Calculated properties

Formula & System & Theory & Remark & l = 1 component of the spin population in the atom's PAW sphere [electrons] \\
\hline
m-zirconia & Co on the Zr site, charge +2, spin 5/2, about C1 symmetry, nucleus: O with 3 Zr at 2.15 to 2.23 Å, 2.93 Å from the atom with the most spin & HSE & a lower, rearranged state exists; the ground state is unsure & 0.654 \\
monoclinic hafnium oxide & Si on the Hf site next to W on the Hf site, charge -1, spin 1/2, about C1 symmetry, nucleus: O with 1 Si at 1.67 Å and 2 Hf at 2.11 to 2.19 Å, 4.89 Å from the atom with the most spin & HSE & may be spin-contaminated & -0.036 \\